NaTl2NpBr6 (#14); r2SCAN+U; Br 4p orbital occupancy per atom 5.4; occupied Br 4p band center relative to the valence band maximum -2.36 eV
La3NiSi3 (#44); r2SCAN; minimum nickel–silicon bond distance d_min 2.27 Å; d_NN(Si–Si) 2.51 Å; minimum lanthanum–nickel bond distance d_min 3.03 Å; minimum lanthanum–silicon bond distance d_min 3.13 Å
TiRh2Cu (#59); r2SCAN; spectral position of the reflectivity minimum 650 nm; dip reflectance 52 %
NbPtCu (#187); r2SCAN; perceptual lightness L* 77; CIELAB red-green coordinate a* 3; CIELAB b* -12; C*_ab 12
C24H24N2O8 (#2); r2SCAN+rVV10 shifted to the HSE06 gap; long-wavelength index of refraction 1.80; optical permittivity ε_opt 3.25; refractive index n (λ = 589 nm) 1.88; Δn(λ → ∞) 0.502; birefringence at 589 nm 0.624; Abbe value 12
Ir7Sn4B3 (#176); r2SCAN; perceptual lightness L* 74; CIELAB red-green coordinate a* 0.00; CIELAB b* 4; C*_ab 4
Ag2InAlO4 (#164); r2SCAN; elastic stiffness C11 210 GPa; elastic stiffness C12 90.1 GPa; elastic stiffness C13 84.0 GPa; elastic stiffness C33 413 GPa; elastic stiffness C44 11.3 GPa; elastic stiffness C14 -1.3 GPa
IrSbS (#29); r2SCAN shifted to the HSE06 gap; calculated absorption onset relative to the band gap 0.53 eV; photon energy at which the direct absorption coefficient reaches 10 μm⁻¹ 2.62 eV; α at 589 nm (direct transitions only) 0.00 per μm; photovoltaic efficiency limit of a 0.5 μm film from direct optical transitions 11.2 %
SnSbSe3 (#160); r2SCAN+rVV10; imaginary part of the interband dielectric function at 3 eV 25; imaginary part of the interband dielectric function at 5 eV 5.4
Na6OBr4 (#167); r2SCAN; O 2p orbital occupancy per atom 5.5; occupied O 2p band center relative to the valence band maximum -0.33 eV; Br 4p orbital occupancy per atom 5.7; occupied Br 4p band center relative to the valence band maximum -3.15 eV
Mg3Cu2Al7 (#166); r2SCAN; real part ε_1 of the complex permittivity for 633 nm light -30; imaginary part of the dielectric function at 633 nm 34
RbIn2Sn2Br7 (#44); r2SCAN+rVV10; hull distance 78 meV atom⁻¹; cohesion energy 2.90 eV atom⁻¹; D_calc 4.19 g/cm³; formation energy E_f calculated with spin–orbit coupling (SOC) -0.937 eV atom⁻¹